We ran optB88-vdW on MgO2 (space group Pa-3) (-4.5% biaxial strain in the (001) plane) and found that its energy relative to the unstrained cell is 40.16 meV/atom and its mean in-plane stress, positive in tension is -15.48 GPa.